Calculated properties

| Compound | Symmetry | System | Functional | Surface energy [J/m2] |
|---|---|---|---|---|
| Lu3CuO6 (1-10) | P-1, #2 | outermost layer O, subsurface O and O | DFT (r2SCAN) | 1.02 |
| UNi4Sn (100) | F-43m, #216 | outermost layer half a layer of U, subsurface 2 Ni | DFT (r2SCAN) | 1.40 |
| Sr2CaO3 | P-3m1 | (10-12) surface, ending in Sr2CaO3 over Sr2CaO3 | DFT (r2SCAN) | 0.64 |
| Ni6Si2B (10-10) | P-62m, #189 | outermost layer Ni, subsurface Si | DFT (r2SCAN) | 2.34 |
| Y5Ga3 (100) | P4/ncc, #130 | outermost layer Y, subsurface Y and Ga | DFT (r2SCAN) | 1.21 |
| YSbF8 (101) | P21/m, #11 | outermost layer 2 F, subsurface 2 F and F | DFT (r2SCAN) | 0.20 |
| CrSnO4 (010) | P21/c, #14 | outermost layer O, subsurface O and CrSn | DFT (r2SCAN) | 1.24 |
| CuNbO3 (110) | C2/m, #12 | outermost layer O, subsurface O and NbO | DFT (r2SCAN) | 0.60 |
| Ba2PdO2F2 (103) | I4/mmm, #139 | outermost layer half a layer of O, subsurface F | DFT (r2SCAN) | 0.67 |
| MnTa2Se4 (100) | C2/m, #12 | outermost layer half a layer of Mn, subsurface Se | DFT (r2SCAN) | 0.53 |
| Ba2BiZrO6 (010) | P-1, #2 | outermost layer half a layer of Bi, subsurface O | DFT (r2SCAN) | 0.63 |
| SrZn2Sn2 (100) | P21/m, #11 | outermost layer Zn, subsurface SrZnSn | DFT (r2SCAN) | 0.63 |